Computed values

[r²SCAN with HSE06 band edges] Fe2P deposited on β-Ga2O3(100) (remark: this method failed its lab check): Schottky barrier height for electrons = 1.25 eV, Schottky barrier height for holes = 2.94 eV
[r²SCAN+rVV10 with HSE06 band edges] trigonal PtS2(0001) covered by rhombohedral Bi(0001) (remark: this method failed a lab check: a barrier's change between two metals on one substrate): Schottky barrier height for electrons = 0.27 eV, Schottky barrier height for holes = 0.93 eV